InGaZnO4 (amorphous), In atom (neighbours O at 2.09, 2.11, 2.14, 2.17 and 2.21 Å; nearest metal Zn at 3.12 Å; 5.17 Å from the defect) at an O vacancy (charge +1; the missing O was bonded to 1 In, 1 Ga and 1 Zn; nearest metals In at 1.9 Å, Zn at 2.1 Å, Ga at 2.3 Å, In at 3.0 Å and In at 3.4 Å) by LAK on r2SCAN geometries (remark: a learned potential made the glass; it may ionize in a larger cell; this form is never the stable one in HSE06) → atomic s spin population ρ_s in the PAW sphere 0.004 electrons, p contribution to the atom's net spin in its projector augmented-wave (PAW) sphere 0.001 electrons, on-site d spin population (PAW sphere) 0.001 electrons